{"formula": "ZnMoN2", "sg": "P63mc", "case": "+3% biaxial strain in the (10-10) plane, other dimensions held", "xc": "r2SCAN", "mean nearest-neighbor separation [Å]": 2.032, "d_min(Zn–first shell) [Å]": 1.943, "largest Zn–ligand distance in the first coordination shell [Å]": 2.196}